First-principles data

| Crystal | Case | Theory | Remark | Lowest-formation-energy charge state with the Fermi level at the valence band edge of amorphous Y<sub>2</sub>O<sub>3</sub> [e] | Stable charge state with the Fermi level at the conduction band minimum of a-Y<sub>2</sub>O<sub>3</sub> [e] |
|---|---|---|---|---|---|
| near-interface oxygen vacancy in a-Y<sub>2</sub>O<sub>3</sub>/a-SiO<sub>2</sub> | at a depth of 3.0 Å in amorphous SiO<sub>2</sub> from interface 1, 2-fold coordinated by Si | HISS | one site in one model; shallow levels aren't counted; a nearby site is lower; a lower state of another sort isn't counted; includes a wider rearrangement of the stack | 2 | 0.00 |